Relaxed structures from a DFT study of an O vacancy near the interface of amorphous HfO2 on amorphous SiO2

They can include metastable forms and reference structures, such as a clean host or a free molecule. Learned potentials proposed many of the starting structures, and made any amorphous part.

A reaction's end (HHf40O149Si35, charge +1), relaxed in r2SCAN:
225
Lattice="11 0 0 0 11 0 0 0 24.3671" pbc="T T T"
O 5.322 10.148 0.014
O 7.015 3.736 0.07
H 10.72 8.315 0.118
Si 7.944 2.399 0.191
Hf 8.015 7.327 0.176
O 0.563 8.781 0.342
Hf 3.446 10.929 0.261
O 1.212 3.196 0.526
Hf 4.278 7.741 0.8
O 6.95 1.295 0.923
O 1.649 0.285 1.071
O 9.267 2.824 1.08
Hf 10.608 4.595 1.136
O 6.208 7.945 1.206
O 9.026 8.755 1.394
Hf 10.766 10.575 1.418
O 8.738 5.84 1.5
Hf 7.239 10.089 1.482
O 3.966 0.945 1.934
O 3.399 9.321 1.885
O 8.928 0.202 1.988
Hf 2.159 2.094 2.09
O 0.672 5.85 2.26
O 3.485 6.756 2.402
O 4.164 3.429 2.538
O 0.117 1.323 2.73
Hf 5.65 2.004 2.727
O 0.257 9.125 2.862
O 5.828 10.806 2.93
O 7.376 3.046 3
Hf 9.213 1.931 3.129
O 9.827 4.125 3.231
Hf 1.698 7.64 3.228
Hf 7.931 5.013 3.254
O 7.543 9.135 3.292
O 1.439 3.397 3.419
Hf 9.371 8.312 3.4
Hf 3.729 10.465 3.538
Hf 4.064 5.153 3.662
O 6.023 5.552 3.67
O 2.456 0.959 3.906
Hf 0.405 5.005 4.321
O 8.417 6.701 4.338
O 8.18 0.623 4.373
O 10.97 7.141 4.385
O 2.233 5.983 4.538
O 2.772 8.775 4.483
O 5.329 1.704 4.639
Hf 6.693 10.103 4.855
Hf 1.159 1.989 5.08
O 10.048 2.323 5.145
O 4.707 10.191 5.237
O 3.919 3.922 5.306
O 9.32 9.136 5.28
O 7.693 4.458 5.458
O 6.182 8.182 5.472
O 4.49 6.326 5.58
O 0.319 0.172 5.727
O 1.315 3.918 5.815
Hf 6.559 6.232 5.768
O 10.215 5.323 6.011
Hf 9.228 0.338 6.082
Hf 9.862 7.321 6.204
Hf 4.151 8.393 6.16
Hf 4.487 2.259 6.374
O 2.464 1.681 6.637
Hf 9.137 3.627 6.596
Hf 2.795 5.18 6.588
O 7.318 10.659 6.698
O 8.411 1.845 7.14
O 8.097 6.839 7.071
O 0.493 8.045 7.123
Hf 0.84 10.082 7.29
O 2.797 9.75 7.352
O 4.911 0.598 7.537
O 3.187 7.042 7.47
O 5.967 2.923 7.601
O 9.806 10.326 7.779
O 3.464 3.719 7.931
O 5.108 8.779 7.903
O 0.024 3.078 7.974
O 1.289 5.517 8.024
O 5.88 5.804 8.028
Hf 6.795 0.998 8.23
Hf 1.847 2.275 8.539
O 8.823 4.281 8.477
O 0.893 0.504 8.716
Hf 1.692 7.419 8.805
Hf 7.827 6.079 8.963
Hf 4.052 10.366 8.955
Hf 10.848 4.655 9.231
O 9.835 6.526 9.235
Hf 5.139 4.033 9.258
Hf 4.916 7.39 9.338
O 3.355 1.305 9.5
O 8.453 1.161 9.646
O 0.448 8.965 9.571
O 6.119 10.48 9.591
O 3.201 8.508 9.662
O 6.95 7.636 9.796
Hf 10.09 10.842 9.753
O 3.832 5.798 9.93
O 5.983 2.236 10.055
O 6.891 4.671 10.186
O 1.4 3.55 10.271
O 1.096 6.277 10.492
Hf 7.986 2.946 10.585
O 9.08 9.297 10.668
O 9.854 3.738 10.887
Hf 10.423 7.697 10.889
O 4.003 3.659 11.019
Hf 7.066 9.377 11.003
O 10.832 0.932 11.167
O 5.13 8.348 11.278
O 3.901 10.602 11.25
Hf 4.196 1.686 11.406
Hf 2.609 5.088 11.468
O 8.95 6.655 11.834
Hf 0.274 2.652 11.911
Si 4.176 9.315 12.192
O 7.349 10.919 12.161
O 2.369 1.91 12.342
O 7.861 2.467 12.444
O 0.368 7.837 12.576
O 5.437 1.587 12.91
O 1.038 4.376 12.996
O 3.483 5.93 13.021
O 7.259 8.218 12.961
O 2.911 8.71 12.99
Si 7.005 1.216 13.05
Si 8.378 7.039 13.276
O 5.21 9.75 13.398
Si 1.843 1.444 13.845
O 0.32 1.947 13.789
O 1.958 10.871 13.98
O 7.681 5.83 14.083
Si 0.053 7.591 14.132
Si 6.166 8.68 14.137
O 9.655 4.196 14.303
O 9.443 7.753 14.273
Si 4.326 6.056 14.391
O 5.368 7.319 14.409
Si 2.279 9.359 14.353
Si 0.257 4.576 14.463
O 7.443 0.94 14.577
O 5.056 4.619 14.61
O 0.455 6.155 14.717
O 2.796 2.166 14.905
O 0.935 8.681 14.919
Si 8.376 4.793 15.13
O 7.047 9.393 15.285
O 3.364 9.298 15.545
O 7.22 3.811 15.731
Si 7.653 10.863 15.739
O 3.501 6.317 15.78
O 0.694 3.875 15.855
Si 5.604 3.903 15.966
O 9.2 10.887 16.236
O 4.96 2.442 16.259
Si 3.412 1.998 16.389
O 9.006 5.58 16.394
O 3.149 0.508 16.919
O 0.316 1.399 16.857
O 6.801 0.296 17.037
Si 3.36 9.929 17.029
Si 0.902 2.915 17.137
O 5.062 4.79 17.232
Si 4.261 6.212 17.219
Si 10.009 0.617 17.443
O 2.506 2.905 17.383
O 5.46 7.28 17.426
O 4.784 9.735 17.691
Si 8.94 5.706 17.995
O 2.342 9.117 17.987
O 9.143 1.75 18.241
Si 6.16 10.355 18.159
O 3.184 6.561 18.381
O 0.169 3.405 18.505
O 10.269 6.454 18.516
O 7.711 6.563 18.489
O 7.078 9.062 18.494
Si 6.5 7.555 18.63
O 10.345 10.516 18.588
O 8.715 4.272 18.686
Si 9.678 3.05 19.055
Si 2.591 7.925 19.063
O 5.913 0.214 19.486
O 1.21 7.588 19.765
Si 10.672 7.191 19.886
O 5.879 7.278 20.103
Si 9.835 10.152 20.084
O 9.835 8.542 20.22
O 3.579 8.459 20.257
O 8.353 10.694 20.433
Si 6.949 0.436 20.684
O 9.609 2.831 20.674
O 7.133 2.018 20.834
O 10.451 6.166 21.137
Si 4.65 7.575 21.098
O 10.824 10.874 21.152
Si 8.292 2.809 21.623
O 3.879 6.232 21.567
O 7.723 4.282 21.951
O 6.236 10.854 22.016
O 5.27 8.397 22.394
Si 0.411 0.154 22.63
O 1.122 1.664 22.605
O 1.089 7.527 22.598
O 2.537 4.109 22.745
O 5.133 4.276 22.73
Si 10.741 6.566 22.675
Si 3.791 5.184 22.814
Si 6.12 9.633 23.029
O 8.489 2.047 23.058
Si 6.653 4.639 23.12
O 9.589 7.475 23.34
Si 1.431 8.972 23.262
Si 2.003 2.747 23.467
O 6.832 6.182 23.473
O 10.842 5.299 23.689
O 2.984 9.03 23.764
O 7.517 9.275 23.754
O 10.385 0.078 23.869
O 3.25 1.859 24.028
O 3.795 6.115 24.137

A reaction's end (HHf40O149Si35, charge +1), relaxed in r2SCAN:
225
Lattice="11 0 0 0 11 0 0 0 24.3671" pbc="T T T"
Hf 3.348 10.776 0.122
Si 7.893 2.428 0.259
O 6.942 3.763 0.281
Hf 8.067 7.354 0.254
O 1.184 3.221 0.586
O 6.904 1.28 0.897
Hf 4.524 7.739 0.87
O 1.397 7.765 0.98
O 9.244 2.798 1.11
O 1.695 0.026 1.191
Hf 10.544 4.523 1.157
O 6.366 8.111 1.39
O 9.107 8.75 1.366
Hf 10.743 10.464 1.431
Hf 7.234 10.111 1.48
O 8.774 5.853 1.564
O 3.956 0.905 1.813
O 3.675 9.282 1.76
O 8.929 0.216 1.9
Hf 2.123 1.951 2.054
O 0.74 5.608 2.292
O 3.709 6.649 2.314
O 4.195 3.4 2.535
O 0.104 1.23 2.607
Hf 5.625 1.961 2.689
O 0.23 9.097 2.87
O 5.83 10.789 2.898
O 7.386 2.974 3.01
Hf 1.655 7.498 3.004
Hf 9.234 1.884 3.139
O 9.839 4.041 3.247
Hf 7.957 4.935 3.317
O 7.643 9.216 3.323
Hf 9.383 8.261 3.409
O 1.453 3.227 3.457
Hf 3.723 10.382 3.461
Hf 4.124 5.101 3.66
O 6.081 5.527 3.677
O 2.467 0.873 3.879
Hf 0.479 4.887 4.311
O 10.981 7.023 4.289
O 2.833 8.658 4.273
O 8.224 0.586 4.365
O 8.41 6.676 4.374
O 2.296 5.877 4.46
O 5.392 1.637 4.629
Hf 6.664 10.132 4.842
Hf 1.234 1.907 5.115
O 10.117 2.25 5.137
O 4.663 10.164 5.189
O 3.998 3.87 5.314
O 9.435 9.069 5.287
O 6.187 8.183 5.416
O 7.739 4.417 5.459
O 4.538 6.286 5.569
O 0.37 0.1 5.748
Hf 6.606 6.245 5.749
O 1.393 3.847 5.839
O 10.273 5.239 5.996
Hf 9.279 0.258 6.065
Hf 4.138 8.348 6.086
Hf 9.921 7.235 6.162
Hf 4.554 2.207 6.358
O 2.543 1.62 6.646
Hf 9.185 3.558 6.594
Hf 2.849 5.121 6.572
O 7.35 10.608 6.671
O 8.462 1.775 7.123
O 8.151 6.813 7.063
O 0.529 7.958 7.111
O 2.818 9.706 7.311
Hf 0.852 9.995 7.319
O 3.169 7.01 7.395
O 4.969 0.539 7.516
O 6.029 2.869 7.593
O 5.122 8.706 7.849
O 9.819 10.285 7.789
O 3.519 3.671 7.925
O 0.05 3.019 7.967
O 1.343 5.44 8.043
O 5.919 5.772 8.018
Hf 6.845 0.947 8.221
Hf 1.888 2.228 8.528
O 8.854 4.23 8.465
O 0.926 0.461 8.713
Hf 1.742 7.349 8.792
Hf 7.87 6.04 8.942
Hf 4.086 10.314 8.913
Hf 5.184 3.994 9.231
Hf 10.879 4.601 9.227
O 9.867 6.464 9.255
Hf 4.969 7.358 9.323
O 3.392 1.248 9.478
O 0.495 8.915 9.523
O 8.493 1.131 9.64
O 3.247 8.463 9.631
O 6.153 10.414 9.565
O 6.997 7.591 9.798
Hf 10.119 10.824 9.751
O 3.853 5.772 9.883
O 6.024 2.191 10.04
O 6.93 4.64 10.177
O 1.434 3.496 10.262
O 1.133 6.242 10.506
Hf 8.017 2.919 10.572
O 9.122 9.264 10.65
O 9.891 3.689 10.882
Hf 10.476 7.677 10.88
O 4.044 3.621 10.978
Hf 7.107 9.34 10.993
O 10.88 0.886 11.176
O 3.931 10.562 11.243
O 5.17 8.317 11.283
Hf 4.225 1.646 11.381
Hf 2.644 5.043 11.43
Hf 0.31 2.61 11.916
O 9.041 6.647 11.885
O 7.383 10.909 12.118
Si 4.23 9.297 12.202
O 2.419 1.898 12.352
O 7.879 2.455 12.433
O 0.416 7.951 12.556
O 5.459 1.56 12.89
O 3.533 5.927 12.944
Si 7.027 1.194 13.019
O 1.08 4.344 12.976
O 7.316 8.217 12.967
O 2.998 8.701 13.061
Si 8.456 7.067 13.31
O 5.277 9.75 13.393
O 0.362 1.902 13.792
Si 1.901 1.457 13.866
O 2.094 10.894 14.042
O 7.744 5.876 14.133
Si 0.119 7.652 14.107
Si 6.213 8.669 14.137
O 9.677 4.174 14.225
Si 4.34 6.063 14.329
O 9.511 7.821 14.289
Si 0.271 4.595 14.417
O 5.397 7.313 14.389
Si 2.385 9.376 14.42
O 7.468 0.915 14.543
O 5.064 4.629 14.583
O 0.48 6.178 14.616
O 2.794 2.259 14.928
O 1.027 8.687 14.943
Si 8.426 4.766 15.106
O 7.085 9.373 15.3
O 3.444 9.339 15.648
O 7.223 3.846 15.735
O 3.447 6.338 15.674
Si 7.605 10.878 15.747
O 0.681 3.941 15.84
Si 5.602 3.973 15.971
Si 3.35 2.086 16.434
O 4.901 2.554 16.354
O 9.181 5.457 16.358
O 9.1 10.987 16.368
O 6.619 0.318 16.939
O 3.048 0.58 16.915
O 0.199 1.536 16.919
Si 4.17 6.305 17.132
Si 3.309 10.012 17.117
Si 0.818 3.037 17.169
O 5.092 4.957 17.183
O 2.422 2.978 17.431
O 5.237 7.508 17.362
Si 9.92 0.749 17.543
Si 8.893 5.813 17.894
O 7.585 6.699 17.973
O 2.264 9.143 18.003
O 4.633 9.946 17.985
Si 6.103 10.481 18.197
O 3.052 6.553 18.283
O 9.067 1.881 18.378
O 0.051 3.582 18.512
O 10.137 6.638 18.492
Si 6.417 7.637 18.461
O 6.989 9.155 18.502
O 10.326 10.633 18.645
O 8.591 4.466 18.73
Si 2.534 7.913 19.035
Si 9.566 3.248 19.119
O 6.079 0.435 19.468
O 1.178 7.587 19.799
O 5.915 7.165 19.939
Si 10.619 7.257 19.893
O 3.603 8.36 20.194
Si 9.893 10.236 20.152
O 9.826 8.625 20.274
O 8.469 10.886 20.56
Si 7.03 0.589 20.733
O 9.463 3.144 20.756
O 7.069 2.179 20.951
Si 4.737 7.524 20.982
O 10.395 6.136 21.055
O 0.003 10.863 21.156
O 4.009 6.161 21.527
Si 8.168 3.049 21.736
O 6.284 10.893 21.985
O 7.466 4.458 22.191
O 5.416 8.377 22.215
Si 0.514 0.334 22.599
O 0.773 1.954 22.619
Si 10.55 6.392 22.644
O 2.392 4.135 22.685
H 1.915 10.764 22.736
Si 3.605 5.214 22.776
O 0.956 7.245 22.763
Si 6.168 9.633 22.949
O 8.45 2.208 23.112
O 9.296 7.246 23.14
O 4.901 4.343 23.158
Si 6.447 4.731 23.442
Si 1.856 2.804 23.481
O 10.624 5.114 23.643
O 3.063 8.799 23.698
O 7.528 9.271 23.746
O 10.646 10.748 23.808
Si 2.015 7.571 23.902
O 3.018 1.778 23.97
O 3.2 6.327 23.959
O 6.433 6.26 23.953
O 5.288 10.101 24.253

A reaction's end (HHf40O149Si35, charge +1), relaxed in r2SCAN:
225
Lattice="11 0 0 0 11 0 0 0 24.3671" pbc="T T T"
O 7.043 3.684 0.046
Si 7.975 2.353 0.181
Hf 8.051 7.319 0.163
Hf 3.457 10.913 0.24
O 1.293 3.2 0.531
O 0.73 8.81 0.526
Hf 4.28 7.735 0.792
O 6.988 1.255 0.918
O 1.628 0.347 0.999
O 9.306 2.778 1.056
Hf 10.611 4.596 1.141
O 6.202 7.953 1.192
O 9.001 8.698 1.423
Hf 10.816 10.457 1.41
O 8.756 5.788 1.476
Hf 7.249 10.064 1.488
O 3.947 0.963 1.911
O 3.408 9.334 1.852
O 8.968 0.137 1.996
Hf 2.127 2.066 2.123
O 0.68 5.834 2.269
O 3.48 6.755 2.39
O 4.188 3.434 2.548
Hf 5.65 1.995 2.727
O 0.149 1.296 2.771
O 5.812 10.806 2.921
O 7.393 3.018 2.974
O 0.222 9.148 2.981
Hf 9.235 1.879 3.109
O 9.836 4.102 3.224
Hf 7.938 4.978 3.234
Hf 1.659 7.631 3.188
O 7.522 9.137 3.317
O 1.44 3.388 3.44
Hf 9.346 8.311 3.424
Hf 3.726 10.446 3.524
O 6.03 5.543 3.649
Hf 4.063 5.156 3.653
O 2.472 0.943 3.929
Hf 0.405 4.988 4.33
O 8.392 6.682 4.33
O 8.184 0.608 4.375
O 10.949 7.111 4.385
O 2.784 8.746 4.445
O 2.226 5.976 4.533
O 5.361 1.7 4.646
Hf 6.672 10.123 4.861
Hf 1.154 1.972 5.091
O 10.045 2.306 5.149
O 4.685 10.193 5.239
O 3.923 3.915 5.304
O 9.308 9.115 5.318
O 7.686 4.435 5.44
O 6.172 8.19 5.466
O 4.5 6.317 5.566
O 0.319 0.157 5.747
Hf 6.571 6.24 5.717
O 1.318 3.904 5.828
O 10.21 5.3 6.021
Hf 9.228 0.316 6.087
Hf 4.143 8.383 6.144
Hf 9.87 7.304 6.211
Hf 4.494 2.254 6.369
O 2.472 1.669 6.642
Hf 9.12 3.609 6.581
Hf 2.797 5.17 6.579
O 7.315 10.65 6.704
O 8.415 1.826 7.149
O 8.092 6.814 7.058
O 0.493 8.029 7.137
Hf 0.836 10.066 7.309
O 2.795 9.739 7.352
O 4.919 0.591 7.538
O 3.182 7.035 7.455
O 5.973 2.915 7.603
O 9.803 10.322 7.799
O 3.469 3.712 7.93
O 5.109 8.767 7.896
O 0.029 3.056 7.982
O 1.293 5.506 8.033
O 5.868 5.793 8.047
Hf 6.802 0.988 8.234
Hf 1.854 2.264 8.534
O 8.823 4.261 8.473
O 0.901 0.491 8.735
Hf 1.706 7.406 8.813
Hf 7.822 6.057 8.945
Hf 4.057 10.354 8.945
Hf 5.144 4.029 9.248
Hf 10.848 4.64 9.223
O 9.822 6.505 9.254
Hf 4.932 7.383 9.332
O 3.361 1.293 9.499
O 0.453 8.948 9.576
O 6.133 10.462 9.594
O 8.459 1.149 9.66
O 3.215 8.499 9.665
O 6.968 7.619 9.804
Hf 10.097 10.833 9.768
O 3.825 5.8 9.922
O 5.989 2.224 10.058
O 6.899 4.657 10.191
O 1.408 3.544 10.27
O 1.099 6.274 10.505
Hf 7.992 2.936 10.589
O 9.087 9.283 10.677
O 9.86 3.728 10.89
Hf 10.426 7.681 10.897
O 4.013 3.655 11.012
Hf 7.075 9.364 11.005
O 10.834 0.923 11.191
O 3.925 10.595 11.246
O 5.149 8.332 11.283
Hf 4.213 1.68 11.391
Hf 2.623 5.084 11.461
Hf 0.288 2.65 11.902
O 8.989 6.64 11.905
Si 4.193 9.306 12.184
O 7.361 10.897 12.186
O 2.386 1.907 12.335
O 7.862 2.454 12.45
O 0.372 7.885 12.582
O 5.439 1.572 12.912
O 1.069 4.38 12.98
O 3.524 5.921 13.01
O 7.271 8.201 12.99
O 2.917 8.707 12.967
Si 7.005 1.204 13.055
Si 8.41 7.051 13.333
O 5.22 9.734 13.402
Si 1.862 1.447 13.835
O 0.349 1.976 13.799
O 1.932 10.869 13.959
Si 0.068 7.612 14.133
O 7.742 5.86 14.196
Si 6.176 8.677 14.154
O 9.685 4.165 14.284
O 9.465 7.803 14.316
Si 2.284 9.364 14.323
Si 0.282 4.575 14.438
Si 4.352 6.043 14.386
O 5.383 7.316 14.454
O 7.425 0.949 14.598
O 5.102 4.613 14.61
O 0.449 6.157 14.684
O 2.832 2.145 14.901
O 0.97 8.67 14.938
Si 8.444 4.761 15.167
O 7.062 9.405 15.3
O 3.389 9.325 15.495
Si 7.701 10.864 15.734
O 7.26 3.811 15.773
O 0.746 3.902 15.839
O 3.487 6.274 15.758
Si 5.638 3.899 15.969
O 9.278 10.92 16.167
O 4.993 2.433 16.269
Si 3.44 1.992 16.386
O 9.187 5.421 16.45
O 3.13 0.514 16.936
O 0.363 1.437 16.856
Si 3.409 9.938 16.979
O 6.982 0.277 17.12
Si 0.951 2.956 17.123
O 5.084 4.796 17.226
Si 4.201 6.168 17.216
Si 10.027 0.683 17.383
O 2.551 2.929 17.375
O 5.296 7.322 17.517
O 4.883 9.809 17.518
Si 8.97 5.738 18.008
O 2.449 9.082 17.953
O 9.167 1.843 18.163
O 7.613 6.514 18.201
Si 6.21 10.342 18.161
O 3.075 6.449 18.351
O 0.211 3.44 18.502
O 10.188 6.642 18.553
Si 6.457 7.497 18.621
O 7.046 9.01 18.568
O 10.327 10.594 18.578
O 8.795 4.377 18.867
Si 9.718 3.091 19.045
Si 2.648 7.878 19.026
O 5.881 0.199 19.478
O 1.259 7.662 19.765
Si 10.733 7.253 19.934
Si 9.78 10.195 20.034
O 5.98 7.123 20.126
O 3.721 8.382 20.151
O 9.967 8.652 20.35
O 8.325 10.734 20.395
Si 6.899 0.461 20.679
O 9.645 2.691 20.659
O 7.124 2.04 20.799
H 10.52 1.124 20.968
O 10.741 0.163 21.134
O 10.531 6.173 21.121
Si 4.733 7.516 21.082
Si 8.292 2.792 21.62
O 3.904 6.218 21.564
O 7.772 4.275 21.951
O 6.25 10.873 22.023
O 5.343 8.395 22.334
O 1.054 1.695 22.64
O 1.05 7.544 22.648
O 2.564 4.096 22.725
O 5.164 4.251 22.703
Si 10.714 6.579 22.693
Si 0.465 0.141 22.78
Si 3.822 5.165 22.81
O 8.5 2.002 23.027
Si 6.145 9.632 23.027
Si 6.677 4.622 23.125
O 9.445 7.411 23.177
Si 1.412 8.904 23.448
Si 2.046 2.738 23.465
O 6.81 6.152 23.514
O 10.832 5.307 23.698
O 3.035 9.031 23.684
O 7.539 9.284 23.756
O 10.314 0.026 23.869
O 3.297 1.781 23.861
O 3.818 6.094 24.13
O 5.333 10.148 24.361

A reaction's end (HHf40O149Si35, charge +1), relaxed in r2SCAN:
225
Lattice="11 0 0 0 11 0 0 0 24.3671" pbc="T T T"
Si 8.162 2.206 0.094
Hf 8.059 7.266 0.176
Hf 3.353 10.839 0.196
O 0.672 8.796 0.455
O 7.237 1.002 0.608
O 1.343 3.232 0.613
Hf 4.302 7.714 0.816
O 9.407 2.673 1.03
O 1.661 0.295 1.191
Hf 10.586 4.548 1.175
O 6.229 7.935 1.219
O 8.986 8.65 1.428
Hf 10.86 10.401 1.392
O 8.729 5.716 1.497
Hf 7.274 10.013 1.465
O 3.987 0.984 1.783
O 3.394 9.299 1.865
O 9.031 0.05 2.093
Hf 2.174 2.086 2.167
O 0.641 5.835 2.271
O 3.456 6.731 2.411
O 4.124 3.397 2.576
Hf 5.601 1.986 2.806
O 7.382 2.943 2.843
O 0.184 1.327 2.911
O 5.824 10.843 2.909
O 0.228 9.105 2.978
Hf 9.251 1.82 3.141
O 9.815 4.048 3.23
Hf 1.65 7.608 3.214
Hf 7.912 4.926 3.253
O 7.505 9.123 3.328
Hf 9.331 8.304 3.438
O 1.461 3.424 3.461
Hf 3.718 10.427 3.498
O 5.996 5.471 3.646
Hf 4.016 5.141 3.675
O 2.561 0.982 3.954
Hf 0.372 4.978 4.345
O 8.355 6.659 4.309
O 8.155 0.607 4.409
O 10.917 7.098 4.407
O 2.773 8.752 4.452
O 2.189 5.976 4.565
O 5.365 1.741 4.696
Hf 6.674 10.104 4.871
Hf 1.128 1.955 5.072
O 10.019 2.287 5.188
O 4.687 10.182 5.209
O 3.878 3.905 5.322
O 9.278 9.1 5.332
O 7.676 4.396 5.417
O 6.16 8.17 5.478
O 4.481 6.307 5.558
O 0.301 0.138 5.748
Hf 6.552 6.222 5.708
O 1.274 3.886 5.842
O 10.178 5.29 6.034
Hf 9.209 0.31 6.115
Hf 4.129 8.379 6.148
Hf 9.851 7.295 6.232
Hf 4.443 2.256 6.413
Hf 9.105 3.594 6.606
Hf 2.757 5.162 6.593
O 2.429 1.66 6.657
O 7.295 10.634 6.723
O 8.062 6.787 7.053
O 0.479 8.021 7.138
O 8.382 1.818 7.169
O 2.781 9.739 7.349
Hf 0.822 10.059 7.319
O 3.151 7.032 7.444
O 4.894 0.578 7.536
O 5.939 2.913 7.623
O 9.784 10.308 7.807
O 3.44 3.702 7.938
O 5.086 8.761 7.902
O 10.985 3.056 7.997
O 1.267 5.497 8.043
O 5.84 5.791 8.058
Hf 6.771 0.983 8.245
Hf 1.816 2.26 8.546
O 8.786 4.254 8.493
O 0.87 0.489 8.741
Hf 1.688 7.398 8.819
Hf 7.792 6.056 8.953
Hf 4.028 10.352 8.955
Hf 10.814 4.64 9.24
O 9.796 6.509 9.236
Hf 5.118 4.035 9.26
Hf 4.911 7.385 9.346
O 3.337 1.29 9.499
O 0.437 8.947 9.563
O 6.096 10.464 9.605
O 8.431 1.149 9.67
O 3.191 8.5 9.665
O 6.943 7.622 9.812
Hf 10.065 10.841 9.772
O 3.79 5.804 9.913
O 5.965 2.223 10.069
O 6.869 4.662 10.207
O 1.381 3.541 10.268
O 1.066 6.277 10.512
Hf 7.965 2.939 10.602
O 9.056 9.289 10.665
O 9.836 3.723 10.9
Hf 10.401 7.696 10.883
O 3.992 3.656 11.012
Hf 7.048 9.37 11.017
O 10.817 0.914 11.195
O 5.121 8.34 11.295
O 3.892 10.596 11.261
Hf 4.203 1.679 11.395
Hf 2.596 5.08 11.462
Hf 0.27 2.64 11.909
O 8.964 6.663 11.894
Si 4.17 9.313 12.206
O 7.34 10.905 12.189
O 2.372 1.925 12.325
O 7.844 2.456 12.463
O 0.335 7.969 12.559
O 5.423 1.575 12.921
O 1.043 4.397 12.942
O 3.512 5.918 12.998
O 7.242 8.227 12.993
O 2.907 8.7 13.003
Si 6.99 1.205 13.073
Si 8.385 7.078 13.322
O 5.197 9.751 13.419
Si 1.873 1.468 13.836
O 0.348 1.965 13.797
O 1.994 10.895 13.968
Si 0.041 7.672 14.109
O 7.713 5.884 14.171
Si 6.153 8.692 14.172
O 9.669 4.205 14.264
O 9.438 7.834 14.302
Si 0.265 4.628 14.395
Si 4.329 6.053 14.38
Si 2.282 9.381 14.352
O 5.356 7.33 14.454
O 7.421 0.943 14.611
O 5.093 4.633 14.617
O 0.448 6.209 14.616
O 2.847 2.196 14.879
O 0.93 8.726 14.93
Si 8.437 4.814 15.159
O 7.036 9.412 15.325
O 3.355 9.312 15.551
O 3.438 6.283 15.734
O 0.774 3.939 15.759
O 7.257 3.882 15.805
Si 7.676 10.872 15.772
Si 5.628 3.946 15.992
O 9.244 10.915 16.235
O 4.983 2.478 16.293
Si 3.427 2.03 16.377
O 9.221 5.533 16.386
O 0.333 1.489 16.836
O 3.07 0.55 16.896
Si 3.338 9.974 17.019
O 6.914 0.307 17.125
Si 0.933 3.007 17.059
O 5.055 4.857 17.23
Si 4.137 6.21 17.202
Si 10.003 0.742 17.413
O 2.527 2.972 17.351
O 5.199 7.398 17.495
O 4.792 9.89 17.611
Si 8.942 5.88 17.932
O 9.107 1.963 18.046
O 7.568 6.653 18.018
O 2.374 9.121 17.998
Si 6.14 10.421 18.207
O 2.996 6.478 18.327
O 0.16 3.588 18.371
O 10.122 6.773 18.566
Si 6.393 7.552 18.569
O 6.939 9.074 18.621
O 8.717 4.5 18.744
O 10.319 10.759 18.679
Si 9.67 3.226 18.889
Si 2.59 7.894 19.047
O 5.828 0.327 19.501
O 1.231 7.664 19.842
Si 10.67 7.354 19.968
O 5.962 7.064 20.061
O 3.709 8.349 20.151
Si 9.783 10.355 20.157
O 9.958 8.766 20.371
O 8.232 10.744 20.361
O 9.623 2.874 20.487
Si 6.853 0.477 20.716
O 7.104 2.049 20.957
Si 4.742 7.477 21.047
O 10.455 6.218 21.113
O 10.526 0.26 21.3
Si 8.358 2.895 21.462
O 3.942 6.182 21.58
O 7.811 4.323 21.899
O 6.208 10.861 22.05
O 5.374 8.35 22.289
H 1.048 9.505 22.378
O 0.617 2.254 22.627
Si 10.488 1.103 22.667
O 5.186 4.192 22.71
Si 10.676 6.357 22.721
O 8.946 2.018 22.84
O 2.588 4.129 22.791
Si 3.868 5.152 22.838
O 1.16 7.02 22.936
Si 6.117 9.593 23.024
Si 6.709 4.542 23.093
O 9.525 7.323 23.271
Si 1.42 8.542 23.428
Si 1.907 2.816 23.452
O 2.953 1.575 23.617
O 10.596 5.009 23.632
O 6.832 6.031 23.603
O 3.014 8.86 23.741
O 7.518 9.222 23.739
O 10.377 0.223 23.963
O 7.173 3.449 24.212
O 3.927 6.052 24.172
O 5.261 10.063 24.35
